First-principles data

PBEsol predicts that a neutral Ga-on-Mo antisite (GaMo) in GaMo₂C MAX phase in P6₃/mmc, No. 194 (32-atom cell, from the pure elements) has an E_f of 2.09 eV.